Simulation summary

- a-InGaZnO4 model prepared by cooling at 3 K/ps, O atom (bonded to 2 Ga and 1 Zn; 2.31 Å from the defect) at an O vacancy (charge 0; the missing O was bonded to 2 Ga and 1 Zn; nearest metals Ga at 1.4 Å, Zn at 1.4 Å, Ga at 2.1 Å, Zn at 3.5 Å and Zn at 3.6 Å): r2SCAN (remark: such values missed their lab check; a learned potential made the glass) ¹⁷O NMR quadrupolar coupling parameter C_Q -6.19 MHz, asymmetry η_Q of the quadrupole coupling tensor 0.83